Simulation summary

Within PBE0-D3(BJ), the gas-phase reaction FeCpI(CO)2 → FeCp(CO)2 + I is found to have a Fe-I distance to the leaving ligand in the reactant of 2.588 Å, a total Wiberg-Mayer bond order to the leaving ligand of 0.56, a relaxed force constant of the bond that breaks of 130 N/m, a Bader charge on the leaving ligand in the reactant of -0.41 e and an electronic dissociation energy to unrelaxed fragments of 234 kJ/mol. Within PBE0-D3(BJ), the gas-phase reaction FeI3 → FeI2 + I is found to have a Fe-I distance to the leaving ligand in the reactant of 2.462 Å, a total Wiberg-Mayer bond order to the leaving ligand of 0.87, a relaxed force constant of the bond that breaks of 169 N/m, a Bader charge on the leaving ligand in the reactant of -0.38 e and an electronic dissociation energy to unrelaxed fragments of 196 kJ/mol.